CoCaBaN2 (space group No. 12) was studied in HSE03, where its largest local spin magnetic moment μ_spin equals 1.597 Bohr magnetons. AlIn2VO6 (space group No. 146) was studied in r2SCAN, where its largest local spin magnetic moment μ_spin equals 1.638 Bohr magnetons. Within r2SCAN, Ni_In in TlSe-type In0.5Ga0.5Te (substitution level 1/8) (remark: doubtful) is found to have a largest local spin magnetic moment μ_spin of 1.067 Bohr magnetons. Within HISS, the (001) surface of NpS2 (space group P4/nmm) (22.4 Å film) is found to have a largest local spin magnetic moment μ_spin of 3.606 Bohr magnetons. Within HSEsol, the (0001) face of NpCl3 (neptunium trichloride) (space group No. 176) (thickness t = 8.4 Å) is found to have a largest local spin magnetic moment μ_spin of 3.927 Bohr magnetons. H_i (q = 0) in Cu4AgGd (space group No. 216) (24-atom simulation cell) was studied in PBEsol (remark: doubtful: the result may have an error that comes from the set-up or the analysis), where its largest local spin magnetic moment μ_spin equals 6.994 Bohr magnetons. The (001) face of KFeCl4 (potassium tetrachloroferrate(III)) (space group No. 14) (thickness t = 9.7 Å) was studied in PBEsol, where its largest local spin magnetic moment μ_spin equals 3.694 Bohr magnetons. Within LDA+U, Mo2FeKO8 (space group No. 164) is found to have a largest local spin magnetic moment μ_spin of 4.177 Bohr magnetons.